DFT results

r2SCAN+rVV10 gives the etch step (*Si)2(*SiCl)SiCl → the surface without it + SiCl2(g) (SiCl2 leaving, with its neighbour's Cl) on Si(100)-(2×1), with one Cl on each dimer atom (1.18 nm² cell) an interatomic Si-Cl distance in the activated complex (bond made by the reaction) of 2.08 Å, a Si-Cl separation at the saddle point (bond broken in the reaction) of 3.44 Å, a Si-Si distance at the transition state (a bond that the reaction breaks, shortest of 3) of 3.01 Å, a Si-Si distance at the transition state (a bond that the reaction breaks, longest of 3) of 4.29 Å and a lower bound on the imaginary-mode wavenumber of the transition state of 25 cm^-1.
r2SCAN+rVV10 predicts that the etch step (*Ge)(*GeH)(*Si)SiH + HCl(g) → (*GeH)(*Si)SiHCl + *GeH (HCl breaking the Si-Ge back bond) on H-covered Si0.5Ge0.5(100) surface (2×1, 1 H on each dimer atom) (reacting Si initially bonded to H (1.49 Å), Si (2.36 Å), Ge (2.40 Å) and Ge (2.45 Å), breaking the 2.40 Å bond, cell area 1.22 nm²) (remark: one random arrangement of the alloy) has a Si-Cl distance at the transition state (a bond that the reaction forms) of 2.86 Å, a Ge-H distance at the transition state (a bond that the reaction forms) of 1.77 Å, a scissile Cl–H bond length in the transition structure of 1.91 Å, a scissile Si–Ge bond length in the transition structure of 2.81 Å and a lower bound for the imaginary wavenumber at the transition state of 432 cm^-1.